formula  case  method  remark  result
amorphous InGaZnO$_{4}$ with a surface OH concentration of 6.9 × 10¹⁴ cm⁻²  etch step *Zn + *OH + HI(g) → *Zn-I + H2O(g) (HI turning OH into H2O, with its I going to Zn), 1.16 nm² cell  r2SCAN+rVV10  not checked against measurements; one patch of a glass that a learned potential made; the surface is metastable, as it has a lower form  adsorption energy before reaction (negative if bound) -0.43 eV; reaction energy (from the separated reactants to the separated products) -1.03 eV; reaction energy (from the separated reactants to the adsorbed products, before desorption) -1.32 eV; desorption energy of the gaseous product 0.29 eV
Si(111) with one Cl on each top Si atom  etch step H(g) → H (on the site's own Si), with the surface's Si-Si (the named bond) parted (the first reaction of H• near the Si-Si back bond of (*Si)2SiCl2; once the site has reacted with 1 Cl2), 1.15 nm² cell  RPBE//r2SCAN+rVV10  not checked against measurements; an adsorbed atom starts beneath the surface; includes the strain of a crowded layer  adsorption energy before reaction (negative if bound) 0.07 eV
clean (2×1)-reconstructed Si$_{0.75}$Ge$_{0.25}$(001) under −1.0% epitaxial strain, matched to Si  reaction Si2H6(g) → Si2H5* + H* (dissociative adsorption) at the two atoms of one dimer (bare Si and bare Si), 2.36 nm² cell  r2SCAN+rVV10  not checked against measurements; one random arrangement of the alloy  adsorption energy before reaction (negative if bound) -0.60 eV; reaction energy (from the separated reactants to the product) -2.47 eV
amorphous SiO$_{2}$ with a surface OH concentration of 4.1 × 10¹⁴ cm⁻²  etch step (*O)2Si(OH)2 + H2O(g) → (*O)Si(OH)3 + *OH (H2O breaking the Si-O back bond), at a site where one Si atom starts bonded to O at 1.60, O at 1.63, O at 1.64, O at 1.64 Å, 1.45 nm² cell  ωB97M-V//r2SCAN+rVV10 with a CCSD(T) cluster correction  not checked against measurements; one patch of a glass that a learned potential made; one site of one small amorphous model; the surface is metastable, as it has a lower form  adsorption energy before reaction (negative if bound) -0.56 eV
hydroxylated anatase TiO$_{2}$(001) (4.7 terminal OH nm⁻²)  reaction O-H* + HfCl4 → O-HfCl3* + HCl (first ligand exchange), 1.28 nm² cell  rev-vdW-DF2//r2SCAN+rVV10  not checked against measurements  adsorption energy before reaction (negative if bound) -1.11 eV; reaction energy (from the separated reactants to the separated products) -0.57 eV; reaction energy (from the separated reactants to the adsorbed products, before desorption) -0.86 eV; desorption energy of the gaseous product 0.30 eV
Si0.5Ge0.5(100)-(2×1), with one F on each dimer atom  etch step (*Si)2(*SiF)GeF + HF(g) → (*Si)(*SiF)GeF2 + *SiH (HF breaking the Ge-Si back bond), at a site where one Ge atom starts bonded to F at 1.74, Si at 2.40, Si at 2.41, Si at 2.46 Å, 1.22 nm² cell  rev-vdW-DF2//r2SCAN+rVV10  not checked against measurements; one random arrangement of the alloy  adsorption energy before reaction (negative if bound) -0.49 eV; reaction energy (from the separated reactants to the product) 0.07 eV
β-Si$_{3}$N$_{4}$(10$\bar{1}$0) with NH$_{2}$ and NH coverages of 4.5 and 4.5 nm⁻²  etch step (*N)3Si(NH2) + H2O(g) → (*N)3Si(OH) + NH3(g) (H2O replacing NH2), 1.32 nm² cell  HSE06-D3(BJ)//r2SCAN+rVV10  not checked against measurements  adsorption energy before reaction (negative if bound) -0.58 eV; reaction energy (from the separated reactants to the separated products) -0.59 eV; reaction energy (from the separated reactants to the separated products, at the best site found) -0.71 eV; reaction energy (from the separated reactants to the adsorbed products, before desorption) -1.01 eV; desorption energy of the gaseous product 0.42 eV
zinc-blende ZnS(110), with one H2S for each top Zn, a third of them split into SH and H  reaction S-H* + MoO2Cl2 → S-MoO2Cl* + HCl (first ligand exchange), 1.22 nm² cell  rev-vdW-DF2//r2SCAN+rVV10  not checked against measurements; the reference surface relaxed to a lower form  adsorption energy before reaction (negative if bound) -0.72 eV; reaction energy (from the separated reactants to the separated products) -0.20 eV; reaction energy (from the separated reactants to the separated products, at the best site found) -0.29 eV; reaction energy (from the separated reactants to the adsorbed products, before desorption) -0.49 eV; desorption energy of the gaseous product 0.30 eV
hexagonal wurtzite ZnO(0001) surface hydroxylated with 5.6 bridge-bonded OH per nm²  reaction O-H* + SnMe(NMe2)3 → O-SnMe(NMe2)2* + HNMe2 (first ligand exchange), 1.08 nm² cell  HSE06-D3(BJ)//r2SCAN+rVV10  not checked against measurements; the polar slab has an unscreened field  adsorption energy before reaction (negative if bound) -1.99 eV; reaction energy (from the separated reactants to the separated products) -1.73 eV; reaction energy (from the separated reactants to the adsorbed products, before desorption) -2.14 eV; desorption energy of the gaseous product 0.41 eV
otherwise H-terminated 4H-SiC(000$\bar{1}$) with bilayer steps  reaction SiH2Cl2(g) → SiHCl2* + H* (dissociative adsorption; SiHCl2 goes to the C atom and H to the Si atom) at an atom of a step's edge and a top atom bonded to it (bare Si and bare C), 2.62 nm² cell  RPBE//r2SCAN+rVV10  not checked against measurements  adsorption energy before reaction (negative if bound) 0.23 eV; reaction energy (from the separated reactants to the product) -2.26 eV
Si(001)-(2×1):H with rebonded SB steps  reaction Cl(g) + H* → HCl(g) (abstraction by a radical) at a surface Si atom that is rebonded to a step, 4.73 nm² cell  HSE06-D3(BJ)//r2SCAN+rVV10  not checked against measurements; an electron probably moves on adsorption; the surface has already gained unpaired spins  adsorption energy before reaction (negative if bound) -1.84 eV
NiSi(010) surface without adsorbates (Pnma indexing, shortest axis b)  etch step CF4(g) → CF3 (on 1 Ni) + F (on 1 Si) (CF4 breaking its C-F bond), 1.13 nm² cell  rev-vdW-DF2//r2SCAN+rVV10  not checked against measurements; the surface is metastable, as it has a lower form  adsorption energy before reaction (negative if bound) -0.14 eV; reaction energy (from the separated reactants to the product) -1.56 eV